Simulation summary

formula; symmetry; case; functional; remark; result
the reaction (CH3)2NNH2* → N(CH3)2* + NH2* on Ru(0001) precovered with 5.9 CH3 per nm²; -; 1.02 nm² cell; harmonic transition-state theory on r2SCAN+rVV10//rev-vdW-DF2; "the same calculation in rev-vdW-DF2 missed its lab check on clean surfaces' barriers; may be too fast, as any rise to the separated fragments isn't counted"; "log10 of the forward rate constant in s⁻¹ (200 °C) 7.2; log10 of the forward rate constant in s⁻¹ (300 °C) 8.1; log10 of the forward rate constant in s⁻¹ (400 °C) 8.7"
Al3As4In; P-43m, No. 215; Cu on the Al site, an ordered alloy, in the growth that favours it most, with chemical potentials relative to the elements of 0 eV for Cu and -1.24 eV for Al; r2SCAN with HSE06 band edges + a polaron self-interaction correction; not checked against measurements; "formation energy with Fermi level at valence band top (charge -1) 1.94 eV; formation energy with Fermi level in mid gap 0.87 eV"
dissociation of adsorbed CH3N into adsorbed CH3 and N on the Si/Ti-terminated Ti5Si3(0001) surface; -; -; RPBE//rev-vdW-DF2; "not checked against measurements; the program warned about an electronic state; an adsorbed atom has sunk below the surface"; reaction energy (each species adsorbed separately) -2.45 eV
Cu-substituted ZnSe (F-43m, Zn-site dopant fraction 6.25%, dopant concentration 1.4×10²¹ cm⁻³); -; periodic array of neutral dopants, at the undoped r2SCAN lattice, no spin-orbit coupling; LAK on r2SCAN geometries; "not checked against measurements; its carriers are neither clearly free nor bound"; "shift of the conduction band edge on doping (aligned at the host's cores) 0.072 eV; spectral weight kept by the conduction band edge 99 %; share of the conduction band edge on Cu 1.9 %; spin splitting of the conduction band edge (minority minus majority) 0.013 eV"
clean zb ZnS(110) slab; -; etch step HF(g) → F (on 1 Zn) + H (on 1 S), with the surface's Zn-S parted (HF splitting its H-F bond, starting over Zn and S), 1.22 nm² cell; transition-state theory on RPBE//r2SCAN+rVV10; not checked against measurements; "log10 of the rate of crossing the barrier in s⁻¹ (from the gas at 1 Torr, per free site, 25 °C) -6.6; log10 of the rate of crossing the barrier in s⁻¹ (from the gas at 1 Torr, per free site, 250 °C) -2.5; log10 of the rate of crossing the barrier in s⁻¹ (from the gas at 1 Torr, per free site, 600 °C) -0.3; log10 of the rate constant of crossing the barrier in s⁻¹ (from the adsorbed state, 25 °C) -0.2; log10 of the rate constant of crossing the barrier in s⁻¹ (from the adsorbed state, 250 °C) 5.3"
the aqueous cleavage of the Ge-N bond of GeF3-NHGe(OH)3 (a cluster model of the oxidised surface of a nitride of Ge) by H3PO4; -; 3 further explicit waters, etchant at 1 mol/L, associative path; LC-ωPBE-D3(BJ)/SMD//B3LYP-D4; this method missed its lab check; "Gibbs energy barrier at 25 °C (largest rise from the reactants or any minimum reached first) 64.8 kJ/mol; log10 of the Eyring rate per bond in s⁻¹ (25 °C, 1 mol/L of etchant) 1.4"
Mo3Si; Pm-3n; interstitial Ni; r2SCAN; -; "Bader charge of Ni -0.85 e; magnetic moment of Ni 0 μB; relaxation volume 16.6 Å³; shortest Ni-Mo distance 2.19 Å; shortest Ni-Si distance 2.25 Å"
clean Si(111) 2×2, adatom/rest-atom reconstructed; -; "surface Si atom (bonded to H and 3 Si; 1.1 Å below the adsorbate-free surface's top heavy atom) beside reacted EtSH (split into C2H5S (on Si) and H (on Si)), coverage 0.65 per nm²"; HSE06 ΔSCF on r2SCAN+rVV10 geometries; "its lab check passed, but had no case like this; the real surface's full reconstruction is left out; other products may be lower"; "core-level Si 2p3/2 binding energy (from the vacuum level of the adsorbate-free surface, calibrated to one measured line) 104.33 eV; core-level Si 2p3/2 binding-energy shift (relative to the substrate's own line) 0.22 eV"
indium zinc oxide (amorphous, 1 In per 1 Zn); -; O atom (neighbours Zn at 1.95 Å (which has 4 O), In at 2.10 Å (6 O), In at 2.12 Å (6 O), Zn at 2.34 Å (5 O)), defect-free, quenched sample 5, 1 eV broadening, energy scale calibrated to ZnO's measured peak; LAK with a full core hole on r2SCAN geometries; "not checked against measurements; a learned potential made the glass"; "peak cross-section of the O K-edge absorption (1st of 3 peaks) 1.05 Mb; peak cross-section of the O K-edge absorption (2nd of 3 peaks) 0.75 Mb; peak cross-section of the O K-edge absorption (3rd of 3 peaks) 0.66 Mb"
the aqueous cleavage of the Ge-Si bond of GeH2(SiH3)-SiH3 (a cluster model of SiGe) by F⁻; -; 1 further explicit water, etchant at 1 mol/L, direct path with no adduct; LC-ωPBE-D3(BJ)/SMD//B3LYP-D4; "this method missed its lab check; with so few waters the separated reactants lie too high, so the etchant seems too reactive"; "Gibbs energy of the reactant complex relative to the separated reactants (25 °C) 30.0 kJ/mol; Gibbs energy of the first transition state relative to the separated reactants (Ge-F forms, Ge-O forms and Ge-Si breaks, 25 °C) 146.4 kJ/mol; Gibbs energy of the intermediate relative to the separated reactants (with the bond broken and a new group on the center, 25 °C) 143.9 kJ/mol; Gibbs energy of the second transition state relative to the separated reactants (H transfer, 25 °C) 149.9 kJ/mol; Gibbs energy of the product complex relative to the separated reactants (25 °C) 45.6 kJ/mol"
pristine β-Ga2O3(010); -; "surface Ga atom (bonded to 3 O, and to N of the adsorbate; 0.2 Å below the adsorbate-free surface's top heavy atom) beside reacted trisilylamine (split into H8NSi3 (on Ga and O) and H (on Ga)), coverage 0.73 per nm²"; r2SCAN on r2SCAN+rVV10 geometries; "the surface is metastable, as it has a lower form; other products may be lower"; "Bader charge of Ga (ground state) 1.82 e; Bader charge of Ga (with the core hole, counting its charge) 2.21 e"
P substituting Co at the Σ3 (112)[1-10] symmetric tilt GB in Fm3̄m fluorite CoSi2; -; substituting for Co 1.2 Å from the boundary plane, one solute atom per 1.04 nm²; r2SCAN; not checked against measurements; segregation energy from a substitutional site in bulk CoSi2 (negative if bound) 0.04 eV
(Ca, Nb)-codoped w-GaN with Ca on 25% and Nb on 12.5% of cation sites; -; stress-free, one quasi-random Ga30Ca12Nb6N48 cell, single domain; PBEsol; not checked against measurements; "elastic constant C11 202 GPa; elastic constant C12 99 GPa; elastic constant C13 87 GPa; elastic constant C33 157 GPa; elastic constant C44 42 GPa"
amorphous indium gallium zinc oxide with an atomic ratio of In:Ga:Zn = 3:2:1; -; "O atom (bonded to 2 In and 1 Ga; 3.96 Å from the defect) at interstitial H (charge -1; as a hydroxyl; nearest metals Ga at 2.4 Å, In at 2.7 Å, Ga at 2.8 Å, Ga at 3.0 Å and Ga at 3.0 Å)"; r2SCAN; "not checked against measurements; a learned potential made the glass; metals trap two of the electrons, and in HSE06 such forms are almost never as stable as charge +1; without the cell's charged background, about 0.2 eV higher per unit of positive charge; with the core hole its sign may differ"; "initial-state O 1s binding-energy shift (relative to its element's mean in the defect-free film) -0.41 eV; initial-state O 1s binding-energy shift (relative to the same atom without the defect) 0.40 eV"
zincblende zinc selenide; F-43m, No. 216; H in an interstitial position, net spin 1 μB at charge 0 and 0 μB at charge -1; HSE06 + one-dimensional multiphonon theory; "one charge is never the lowest (negative U); from an extrapolated curve; other routes probably dominate; such values missed their lab check badly, and real capture can be far faster"; "direct multiphonon capture cross-section at 300 K (hole capture at charge -1) 1.7e-15 cm²; direct multiphonon capture cross-section at 150 K (hole capture at charge -1) 4.7e-16 cm²; direct multiphonon capture cross-section at 450 K (hole capture at charge -1) 3.1e-15 cm²; direct multiphonon capture coefficient at 300 K (hole capture at charge -1) 2e-08 cm³/s; activation energy of the capture cross-section near 300 K (hole capture at charge -1) 0.05 eV"
O interstitial in 2:1:1 (In:Ga:Zn) amorphous In-Ga-Zn oxide; -; at a site where it rests at charge 0 as a peroxide ion, with O bonded to Zn at 2.06 Å, In at 2.18 Å, In at 2.40 Å, and O bonded to In at 2.16 Å, In at 2.19 Å, Zn at 2.28 Å, Fermi level at the conduction band minimum, against ½O2; DD-PBE0; "a learned potential made the glass; not checked against measurements, and a related check on crystals missed; one site in one model; a lower form exists"; formation energy (charge -2) -1.34 eV
aq. HO2⁻ oxidation of Si(SiH3)F2-SiH3 (Si-Si bond, Si cluster model); -; 1 further explicit water, etchant at 1 mol/L, multistep oxidation; r2SCAN-D4/SMD//B3LYP-D4; "this method missed its lab check; no saddle was found, so a constrained structure stands in for it; with so few waters the separated reactants lie too high, so the etchant seems too reactive"; Gibbs energy of the first transition state relative to the separated reactants (Si-O forms, 25 °C) 20.2 kJ/mol
gas-phase reaction SiHI2OH + H2O → SiI2(OH)2 + H2; -; -; PW6B95-D3(BJ)//ωB97X-D3(BJ); -; reaction enthalpy at 298 K -95.5 kJ/mol
theta-alumina; -; H–Hf complex (H_i–Hf_Al), charge 0, Cs symmetry, local vibrational mode: the 2nd highest of 3; HSE06 at r2SCAN's lattice; -; harmonic wavenumber (100-site cell, one k-point) 1454 cm-1
trigonal yttrium oxyfluoride; -; Cd on the Y site; DD-RSH-CAM; this charge state isn't settled; "distance from the Cd atom to its nearest neighbour, F (charge +3) 2.16 Å; displacement of the Cd atom from the lattice site (charge +3) 0.72 Å; distance from the Cd atom to its nearest neighbour, F (charge +2) 2.20 Å; displacement of the Cd atom from the lattice site (charge +2) 0.54 Å"
lone C ad-atom directly on NiAl(110), with no layer in between; -; -; rev-vdW-DF2; not checked against measurements; adsorption energy from the free atom (negative if bound) -6.722 eV
HZO; Pc, No. 7; La–F complex (La_Hf–F_O), polar orthorhombic phase, Hf and Zr in alternate (001) planes, charge -1, spin 1/2, on the O site with 1 Hf and 2 Zr at a mean 2.11 Å, about C1 symmetry, nucleus: Zr with 7 O at 2.07 to 2.21 Å, 3.31 Å from the atom with the most spin; HSE06; "hardly checked against measurements for such a metal; much of the isotropic part may be the PAW potential's error; the isotropic part is numerically unsure by about 3 MHz; the orbital term is left out, and may be large; the isotropic part lacks core polarization"; isotropic ⁹¹Zr hyperfine coupling a 16.2 MHz
amorphous In-Ga-Zn oxide (In:Ga:Zn = 1:2:1); -; "O atom (bonded to 2 In, 1 Ga and 1 Zn; 2.95 Å from the defect) at an O vacancy holding one H (charge +1; as H on metal; the missing O was bonded to 1 In, 1 Ga and 1 Zn; nearest metals Zn at 2.0 Å, Ga at 2.0 Å, In at 2.9 Å, Ga at 3.1 Å and Ga at 3.2 Å)"; r2SCAN; "not checked against measurements; a learned potential made the glass; without the cell's charged background, about 0.2 eV higher per unit of positive charge; with the core hole its sign may differ"; "initial-state O 1s binding-energy shift (relative to its element's mean in the defect-free film) -0.04 eV; initial-state O 1s binding-energy shift (relative to the same atom without the defect) 0.09 eV"
the reaction CHCCHCHCHCCH* + O* → CHCCHCHCHCC* + OH* on Rh(100); -; -; harmonic transition-state theory on RPBE//rev-vdW-DF2; -; "log10 of the forward rate constant in s⁻¹ (200 °C, per site at unit coverages) -0.4; log10 of the forward rate constant in s⁻¹ (300 °C, per site at unit coverages) 1.9; log10 of the forward rate constant in s⁻¹ (400 °C, per site at unit coverages) 3.5; log10 of the backward rate constant in s⁻¹ (300 °C, per site at unit coverages) 3.1"
Σ5 (210)[001] symmetric tilt grain boundary in L12 Al3Sc; -; pulled along its normal at 0 K with the lateral lattice held, 56-site bicrystal 4.1 Å across at its narrowest with boundaries 13 Å apart, 450 eV cutoff, strain counted from the clean bicrystal's length, tension positive; PBEsol; -; "normal stress (at 0% strain) 0.0 GPa; normal stress (at 3% strain) 3.4 GPa; normal stress (at 6% strain) 6.0 GPa; normal stress (at 9% strain) 8.6 GPa; normal stress (at 12% strain) 10.7 GPa; normal stress (at 15% strain) 12.3 GPa"
elementary step AlH(CH3)2* → Al(CH3)2* + H* on the Al termination of Al3Ta(110) at 8.6 nm⁻² Cl precoverage; -; 1.4 nm² cell; rev-vdW-DF2; "this method missed its lab check on clean surfaces' barriers; the surface itself rearranges; the layer rearranges into a lower form than its reference; the layer has a lower arrangement that the search missed; counts from the reactant's rearranged layer; may include a further rebuilding of the surface; the barrier may be too low, as DFT didn't follow the whole path"; activation barrier from the adsorbed reactant 0.08 eV
hafnium diboride; P6/mmm, No. 191; Fe impurity, rich limits set by the pure elements or spontaneous vacancies, ignoring other compounds; optB86b-vdW on r2SCAN geometries; "the same calculation in r2SCAN missed its lab check; may not be converged with the cell's size; this route is in doubt"; "equilibrium activation energy of diffusion by Hf vacancies, from its most stable site (Hf-rich) 11.24 eV; equilibrium activation energy of diffusion by Hf vacancies, from its most stable site (B-rich) 6.58 eV"
pristine monoclinic WO3(001); -; ligand transfer O* + Hacac → O-H* + acac*, which hands acac to a top W atom (originally bonded to 5 O), 1.08 nm² cell; r2SCAN+rVV10; "its electronic state is in doubt; other bonds change too"; zero-point correction to the reaction energy (from the separated reactants to the product) 0.03 eV
monoclinic hafnium oxide; P21/c, No. 14; Nb–Al complex (Nb_Hf–Al_Hf), in its lowest form at each charge; DD-r2SCAN; "the pair may not be bound; its two charges lie on unlike sites or axes; not checked against measurements"; "transition level above valence band (-1/-2) 5.10 eV; pressure coefficient of the transition level's height above the valence band (-1/-2) 31 meV/GPa; pressure coefficient of the transition level's depth below the conduction band (-1/-2) -23 meV/GPa"
molybdenum; Im-3m, No. 229; (100) cleavage with La replacing Mo atoms at the fracture plane, 2.52 La per nm² or 1 per 4 primitive cells of the plane, neutral cell, cut between atomic planes 1.58 Å apart, with La on the relaxed surface after cleaving; r2SCAN; r2SCAN probably overstates the clean faces' magnetism; "Bader charge of La 1.14 e; shortest La-Mo distance 3.252 Å; height of La above the outermost host atom 0.98 Å"
CuAl; C2/m; interstitial Cl, having pushed one Cu off its site, cell with β = 125°; r2SCAN; -; distance from the Cl defect atom to the nearest Cu site of the perfect lattice 1.28 Å
reaction [VO2(C4H6O6)(H2O)3]⁺ ⇌ [VO(C4H4O6)(OH)(H2O)2] + H2O + H⁺ in aqueous solution; -; ligand, in any protonation state: L-tartrate; r2SCAN-D4/SMD//B3LYP-D4 with no outer waters and a literature proton hydration energy; "the same calculation in ωB97M-V/SMD missed its lab check; the method's mean absolute error on like measurements is 4.0 log units"; pKa at 25 °C -13.9